With PBE+D3(BJ), we obtain for Be2PI (space group P3m1) a bulk modulus of 41 GPa.

With GGA-PBEsol, we obtain for cubic AuAg2In (space group #225) (at 6 GPa) a density of states within about 0.2 eV of the Fermi level of 0.265 states/eV per atom and a mean Fermi velocity of 13.37 10⁵ m/s.